Computed values

When the band of the torsion of OH bonded to Si (one mode per cell) at the reacting site before the step Zn-O-H* + Hf(NMe2)4 → Zn-O-Hf(NMe2)3* + HNMe2 (earlier: ZnMe2 binds at O-H and loses Me as CH4, then H2O replaces the grafted group's Me with OH, releasing CH4) on α-cristobalite SiO2(101) surface with 4.9 single silanol groups per nm² (cell area 1.6 nm²) is calculated with DFT-PBEsol (remark: not checked against measurements), the infrared intensity (per cell, field normal to the surface) is 30 km/mol.